Calculated properties

PBEsol on r2SCAN+rVV10 geometries predicts that a short-circuited capacitor of monoclinic P21/c ZrO₂ (001) between O-terminated IrO₂(100) electrodes (8 cation planes thick, clamped to the polar phase's lattice, twofold axis a along the polar phase's long axis, rutile IrO2 strained to fit the film, single domain) (remark: not checked against measurements; an electrode reconstructed; an electrode reconstructed in the reference capacitor; an interface reacted in the reference capacitor; the film didn't stay polar in the reference capacitor) has an energy relative to the same capacitor with a film that started polar of 29 meV per formula unit.